Calculated properties

When one Kr atom in GeSe2 glass (most favorable site in one cell, center to nearest glass atom 1.89 Å before insertion, shortest contact after insertion 3.53 Å for Kr–Se, no thermal motion) is calculated with r2SCAN+rVV10 (remark: a learned potential made the glass; counted from a lower form of the glass), the Bader charge of Kr is -0.02 e, the largest displacement of an atom of the glass is 2.05 Å and the strain energy of the glass is 0.04 eV.

When one Kr atom in InGaZnO4 glass (most favorable site in one cell, center to nearest glass atom 1.67 Å before insertion, shortest contact after insertion 2.75 Å for Kr–O, no thermal motion) is calculated with r2SCAN+rVV10 (remark: a learned potential made the glass; bonds of the glass change; the energy may include a settling of the glass), the Bader charge of Kr is 0.01 e, the largest displacement of an atom of the glass is 1.91 Å and the strain energy of the glass is 0.52 eV.